* Li2RaGeSe4 in I-42m: PET-MAD-S 1.6 (machine-learned potential) second-order elastic constant C44 17.33 GPa, νH 0.328, aggregate compressional wave velocity VP 3.569 km/s, transverse elastic wave velocity in the polycrystal 1.805 km/s, Debye temperature derived from elastic moduli 199.8 K
* Co7Ir in P-6m2: MACE-MPA-0 (machine-learned potential) second-order elastic constant C44 84.67 GPa, νH 0.291, aggregate compressional wave velocity VP 5.663 km/s, transverse elastic wave velocity in the polycrystal 3.075 km/s, Debye temperature derived from elastic moduli 453.4 K
* CrMo3C2N2 in P3m1: MACE-MPA-0 (machine-learned potential) second-order elastic constant C44 158.0 GPa, νH 0.307, aggregate compressional wave velocity VP 8.707 km/s, transverse elastic wave velocity in the polycrystal 4.596 km/s, Debye temperature derived from elastic moduli 716.8 K
* TaW2CN2 in P3m1: PET-OMat-S (machine-learned potential) second-order elastic constant C44 160.6 GPa, νH 0.266, aggregate compressional wave velocity VP 6.323 km/s, transverse elastic wave velocity in the polycrystal 3.568 km/s, Debye temperature derived from elastic moduli 536.6 K
* mercury sulfide in R3m: r2SCAN second-order elastic constant C44 12.32 GPa, νH 0.385, aggregate compressional wave velocity VP 3.237 km/s, transverse elastic wave velocity in the polycrystal 1.400 km/s, Debye temperature derived from elastic moduli 158.8 K [experiment: HgS (cinnabar, P3121): longitudinal speed of sound 2.4 km/s, transverse speed of sound 1.27 km/s; HgS (phase not stated): Debye temperature 152 K (calorimetric, extrapolated to 0 K)]
* Co-Cu-Ni compound Co3CuNi4 in P4/mmm: SevenNet-0 (machine-learned potential) second-order elastic constant C44 78.67 GPa, νH 0.366, aggregate compressional wave velocity VP 5.526 km/s, transverse elastic wave velocity in the polycrystal 2.538 km/s, Debye temperature derived from elastic moduli 380.9 K
* Nb5C4N in R-3m: MACE-MPA-0 (machine-learned potential) second-order elastic constant C44 152.9 GPa, νH 0.314, aggregate compressional wave velocity VP 8.101 km/s, transverse elastic wave velocity in the polycrystal 4.216 km/s, Debye temperature derived from elastic moduli 625.5 K
* Pb2MnNSb in P4/mmm: PET-OMat-S (machine-learned potential) (remark: not the ground state) second-order elastic constant C44 16.43 GPa, νH 0.331, aggregate compressional wave velocity VP 3.070 km/s, transverse elastic wave velocity in the polycrystal 1.544 km/s, Debye temperature derived from elastic moduli 179.9 K
* In5SiS4 in I4/m: PET-OMAD-S (machine-learned potential) second-order elastic constant C44 22.76 GPa, νH 0.294, aggregate compressional wave velocity VP 4.201 km/s, transverse elastic wave velocity in the polycrystal 2.268 km/s, Debye temperature derived from elastic moduli 271.1 K
* Fe5GaPb2 in I4/mmm: PET-OMat-S (machine-learned potential) second-order elastic constant C44 41.11 GPa, νH 0.326, aggregate compressional wave velocity VP 3.443 km/s, transverse elastic wave velocity in the polycrystal 1.752 km/s, Debye temperature derived from elastic moduli 234.0 K
* Sc3CoGa3Ge2 in P-62m: MACE-MPA-0 (machine-learned potential) second-order elastic constant C44 75.62 GPa, νH 0.272, aggregate compressional wave velocity VP 5.344 km/s, transverse elastic wave velocity in the polycrystal 2.991 km/s, Debye temperature derived from elastic moduli 385.7 K
* TaW6Ti in P4/mmm: PET-OMat-S (machine-learned potential) second-order elastic constant C44 83.44 GPa, νH 0.346, aggregate compressional wave velocity VP 4.692 km/s, transverse elastic wave velocity in the polycrystal 2.274 km/s, Debye temperature derived from elastic moduli 300.1 K
* barium sulfide in P63/mmc: PET-OMAD-S (machine-learned potential) second-order elastic constant C44 24.74 GPa, νH 0.284, aggregate compressional wave velocity VP 3.942 km/s, transverse elastic wave velocity in the polycrystal 2.163 km/s, Debye temperature derived from elastic moduli 227.8 K
* MnTaNb in P3m1: MACE-MPA-0 (machine-learned potential) second-order elastic constant C44 76.70 GPa, νH 0.376, aggregate compressional wave velocity VP 4.677 km/s, transverse elastic wave velocity in the polycrystal 2.082 km/s, Debye temperature derived from elastic moduli 280.2 K
* Ti-W-Ir compound Ti5W4Ir in P4/mmm: PET-OMAD-S (machine-learned potential) second-order elastic constant C44 46.14 GPa, νH 0.401, aggregate compressional wave velocity VP 4.380 km/s, transverse elastic wave velocity in the polycrystal 1.784 km/s, Debye temperature derived from elastic moduli 242.4 K
* Hg7Se6Te in R3m: Stillinger-Weber (force field) second-order elastic constant C44 16.22 GPa, νH 0.342, aggregate compressional wave velocity VP 2.969 km/s, transverse elastic wave velocity in the polycrystal 1.456 km/s, Debye temperature derived from elastic moduli 158.6 K
* Sc2Pd3ZnSi4 in P-4m2, on the lattice of Y2Pd3ZnSi4: MACE-MPA-0 (machine-learned potential) second-order elastic constant C44 19.88 GPa, νH 0.407, aggregate compressional wave velocity VP 4.593 km/s, transverse elastic wave velocity in the polycrystal 1.815 km/s, Debye temperature derived from elastic moduli 236.3 K
* In5AlAs4Sb2 in P3m1: r2SCAN second-order elastic constant C44 23.72 GPa, νH 0.287, empirically estimated Vickers hardness 4.021 GPa, aggregate compressional wave velocity VP 4.086 km/s, transverse elastic wave velocity in the polycrystal 2.234 km/s, Debye temperature derived from elastic moduli 239.6 K
* Ta5Ge2C3 in R-3m: PET-OMAD-S (machine-learned potential) second-order elastic constant C44 166.5 GPa, νH 0.292, aggregate compressional wave velocity VP 5.088 km/s, transverse elastic wave velocity in the polycrystal 2.759 km/s, Debye temperature derived from elastic moduli 386.9 K
* MgHfCo2 in Fm-3m: r2SCAN second-order elastic constant C44 93.03 GPa, νH 0.249, aggregate compressional wave velocity VP 5.391 km/s, transverse elastic wave velocity in the polycrystal 3.118 km/s, Debye temperature derived from elastic moduli 427.6 K
* TmAgSe2 (thulium silver selenide) in P-421m: MACE-MPA-0 (machine-learned potential) second-order elastic constant C44 25.88 GPa, νH 0.268, aggregate compressional wave velocity VP 3.361 km/s, transverse elastic wave velocity in the polycrystal 1.893 km/s, Debye temperature derived from elastic moduli 217.2 K
* W-Mo-Co compound WMoCo in P3m1: EAM (force field) second-order elastic constant C44 47.77 GPa, νH 0.357, aggregate compressional wave velocity VP 4.088 km/s, transverse elastic wave velocity in the polycrystal 1.926 km/s, Debye temperature derived from elastic moduli 259.6 K
* Sr4CdS5 (strontium cadmium sulfide) in I4/mmm: PET-OMat-S (machine-learned potential) second-order elastic constant C44 24.05 GPa, νH 0.247, aggregate compressional wave velocity VP 4.807 km/s, transverse elastic wave velocity in the polycrystal 2.787 km/s, Debye temperature derived from elastic moduli 308.4 K
* Ti3Si4C7 in R3m: SevenNet-0 (machine-learned potential) second-order elastic constant C44 24.45 GPa, νH 0.380, aggregate compressional wave velocity VP 8.743 km/s, transverse elastic wave velocity in the polycrystal 3.851 km/s, Debye temperature derived from elastic moduli 572.9 K
* Zr-Mn-Pd compound ZrMn2Pd9 in P4/mmm: PET-OMat-S (machine-learned potential) second-order elastic constant C44 86.84 GPa, νH 0.319, aggregate compressional wave velocity VP 4.649 km/s, transverse elastic wave velocity in the polycrystal 2.398 km/s, Debye temperature derived from elastic moduli 320.5 K
* Fe-Cu-Pd-Ni compound Fe4CuPd2Ni in P4/mmm: MACE-MPA-0 (machine-learned potential) second-order elastic constant C44 96.87 GPa, νH 0.329, aggregate compressional wave velocity VP 5.069 km/s, transverse elastic wave velocity in the polycrystal 2.557 km/s, Debye temperature derived from elastic moduli 364.4 K
* Co-Cu compound CoCu2 in P-3m1: PET-OMat-S (machine-learned potential) second-order elastic constant C44 50.82 GPa, νH 0.325, aggregate compressional wave velocity VP 5.165 km/s, transverse elastic wave velocity in the polycrystal 2.631 km/s, Debye temperature derived from elastic moduli 389.3 K
* Pt-Cu compound Pt4Cu3 in R3: PET-MAD-S 1.6 (machine-learned potential) second-order elastic constant C44 41.32 GPa, νH 0.388, aggregate compressional wave velocity VP 3.941 km/s, transverse elastic wave velocity in the polycrystal 1.686 km/s, Debye temperature derived from elastic moduli 235.8 K
* Ge6SSe3Te2 in P3m1: PET-MAD-S 1.6 (machine-learned potential) second-order elastic constant C44 32.47 GPa, νH 0.217, aggregate compressional wave velocity VP 3.392 km/s, transverse elastic wave velocity in the polycrystal 2.038 km/s, Debye temperature derived from elastic moduli 230.7 K
* CoCu6 in R-3m: EAM (force field) second-order elastic constant C44 43.16 GPa, νH 0.332, aggregate compressional wave velocity VP 4.792 km/s, transverse elastic wave velocity in the polycrystal 2.401 km/s, Debye temperature derived from elastic moduli 353.0 K
* Be4MgTe5 (beryllium magnesium telluride) in I-4m2: PET-OMat-S+D3(BJ) (machine-learned potential) second-order elastic constant C44 33.30 GPa, νH 0.271, aggregate compressional wave velocity VP 4.384 km/s, transverse elastic wave velocity in the polycrystal 2.459 km/s, Debye temperature derived from elastic moduli 283.5 K
* VPt7Ge2 (vanadium platinum germanide) in I4/mmm: MACE-MPA-0 (machine-learned potential) second-order elastic constant C44 68.41 GPa, νH 0.352, aggregate compressional wave velocity VP 4.170 km/s, transverse elastic wave velocity in the polycrystal 1.993 km/s, Debye temperature derived from elastic moduli 263.9 K